Computed values

Calculations on BeBPS (Pmm2) with HSE yield a total magnetic moment per atom of 0.0 μ_B/atom.

With r2SCAN+rVV10, we obtain for rhombohedral AlIrSe$_{3}$ (R3m, No. 160) a formation energy of -0.6 eV per atom.

With r²SCAN, we obtain for HgAs2 (Pna21) (temperature: 300) a κ$_{L}$ along the highest-κ direction at 300 K (r2SCAN, BTE) of 0.97 W/m-K, a Tr(κ$_{L}$)/3 of the isotopically pure material at 300 K (BTE, r2SCAN functional) of 0.80 W/m-K, a four-phonon scattering fraction for heat-carrying modes at 300 K from the Boltzmann transport equation with r2SCAN of 23.0 %, a phonon MFP at 50% of cumulative κ$_{L}$ at 300 K from the Boltzmann transport equation with r2SCAN of 53.2 nm, an aa component of the lattice thermal conductivity tensor at 300 K (BTE with r2SCAN force constants) of 0.84 W/m-K and a lattice contribution to the thermal conductivity along b at 300 K (Boltzmann transport, r2SCAN meta-GGA) of 0.60 W/m-K.

With phonons alone in PBEsol, with the spins held in order, at 300 K, we obtain for MnCo2Al4 (R-3m) an electronic mean free path ℓ (300 K, phonon scattering only) of 10.4 nm and a resistivity due to electron-phonon scattering at 300 K of 15.67 uOhm cm.